Calculated properties

scandium arsenide, film with its surfaces parallel to the (001) planes, ≈14-Å-thick layer
functional: r2SCAN+SOC
vacuum work function: 4.34 eV